Q: What does SevenNet-l3i5 (machine-learned potential) give for ThTl₃ [Pm-3m, no. 221]?
A: The volume is 28.3 Å³ per atom.

Task: estimate the PET-MAD-S 1.6+D3(BJ) (machine-learned potential) result for a sheet of Janus SnSSe [P3m1] (1 layer).
Answer: cleavage energy 0.30 J/m²